1. ordered Cd$_{0.25}$Hg$_{0.25}$Zn$_{0.5}$Se (Cm), +1% uniaxial strain along [100]: PBEsol calculated smallest direct gap 0.281 eV
2. ZnO (P3m1): TASK calculated smallest direct gap 1.977 eV [expt.: ZnO (P63mc): band gap = 3.2 eV (300 K)]